MgAg2GeSSe3 (Cm) by HSE06 hybrid DFT => ⟨dNN⟩ (Ge site, 4-fold coordination) 2.341 Å